DFT results

HSE06 gives C8H18N2O9 (space group P2/c, #13) a calculated energy band gap of 6.7 eV.
r²SCAN predicts that Ba2ZnMoN4 (space group Pmmn) has an effective hole mass along the crystallographic c axis of 1.8 mₑ, a hole effective mass along the b axis of 2.9 mₑ and a mh* along a of 4.6 mₑ.
HSE06 gives calcium bismuth aluminum oxide (Ca2BiAlO6) (space group P2_1/c, #14) a calculated energy band gap of 3.2 eV.
r²SCAN predicts that titanium hydride (Ti5H6) (space group Immm, #71) has a reflectance trough wavelength of 480 nm and a reflectance at the local minimum of the reflection spectrum of 49 %.
r2SCAN shifted to the HSE06 gap predicts that potassium thallium gallium fluoride (K2TlGaF6) (space group R-3, #148) has a RI at 589 nm (polarization ⊥ c) of 1.57 and an index of refraction along c at a wavelength of 589 nm of 1.56.
r²SCAN predicts that silver scandium selenide (AgScSe2) (space group P-3m1, #164) has an energy separation between the two highest valence bands of 0.00 eV.
r2SCAN+U gives Zn2FeV3O8 (space group R-3m) a shear modulus of 69.4 GPa, a modulus of elasticity in tension of 185 GPa, a Poisson's coefficient ν of 0.33, a mass density of 5.20 g/cm^3, a bulk modulus −V(∂P/∂V) of 187 GPa and a universal elastic anisotropy index of 0.33.
r²SCAN gives Y6RhPt5 intermetallic (space group Immm, #71) an electronic density of states at the Fermi level N(EF) of 0.45 per eV per atom.